DFT results

optB88-vdW run on trigonal ordered Ga₁.₅Al₀.₅NAs (P3m1, trigonal) finished: DOS within ~0.2 eV of E_F = 0.131 states/eV per atom
DFT (PBEsol) run on CaMg6Sc (P-6m2) finished: DOS within ~0.2 eV of E_F = 0.816 states/eV per atom, G_VRH = 17.64 GPa, Hill-averaged Young's modulus = 45.75 GPa, elastic stiffness constant C11 = 58.20 GPa, elastic stiffness constant C12 = 36.07 GPa, elastic stiffness constant C13 = 16.89 GPa
rMS-RPBEl run on tetragonal CaHfSb (P4/nmm, tetragonal) finished: DOS within ~0.2 eV of E_F = 0.346 states/eV per atom
SCAN run on IrPdGe4 (P4/mmm), on the lattice of IrNiGe4 finished: DOS within ~0.2 eV of E_F = 0.221 states/eV per atom
HSE06 hybrid DFT run on rhombohedral LaPd₂Sb (R-3m, rhombohedral) finished: DOS within ~0.2 eV of E_F = 0.299 states/eV per atom, mean Fermi velocity ⟨v_F⟩ = 7.273 10⁵ m/s
r2SCAN meta-GGA run on beta-Sn (I41/amd), +2% biaxial strain in the (110) plane, other dimensions held finished: DOS within ~0.2 eV of E_F = 0.467 states/eV per atom, mean Fermi velocity ⟨v_F⟩ = 12.71 10⁵ m/s, direction-averaged Drude plasma frequency = 8.743 eV, ρ_0λ averaged over transport directions = 9.017 10⁻¹⁶ Ω m², strain energy E_s = 8.343 meV per atom, direction-averaged in-plane stress σ_ip (positive for tension) = 2.331 GPa
HSE06 hybrid DFT run on τ-MnAl (P4/mmm), -1% uniaxial strain along [100] finished: DOS within ~0.2 eV of E_F = 0.334 states/eV per atom, spin polarization near the Fermi level = -43.43 %, maximum atom-resolved spin moment = 3.917 Bohr magnetons [measured: unstrained MnAl (τ, P4/mmm): ordered moment = 1.94 μB (for Mn)]
DFT (PBEsol) run on tetragonal Ti₃Ir₂Pt (P4/mmm, tetragonal), +2.4% biaxial strain in the (001) plane, other dimensions held finished: DOS within ~0.2 eV of E_F = 1.092 states/eV per atom, strain energy E_s = 26.66 meV per atom, direction-averaged in-plane stress σ_ip (positive for tension) = 11.07 GPa
HSE06 hybrid DFT run on rock-salt HfN (Fm-3m), +5.4% shear strain between [110] and [001] finished: DOS within ~0.2 eV of E_F = 0.249 states/eV per atom, mean Fermi velocity ⟨v_F⟩ = 12.62 10⁵ m/s, shear stress component = 7.233 GPa
DFT (PBEsol) run on Sc2Ti3N4 (P-3m1), on the lattice of Sc2Hf3N4 (remark: doubtful) finished: DOS within ~0.2 eV of E_F = 0.517 states/eV per atom
WC run on tetragonal Sc₂ZnIn (P4/mmm, tetragonal), +2.25% shear strain between [100] and [001] finished: DOS within ~0.2 eV of E_F = 0.772 states/eV per atom, mean Fermi velocity ⟨v_F⟩ = 2.782 10⁵ m/s
DFT-LDA run on hexagonal ZnNi₂In (P6₃/mmc, hexagonal) finished: DOS within ~0.2 eV of E_F = 0.562 states/eV per atom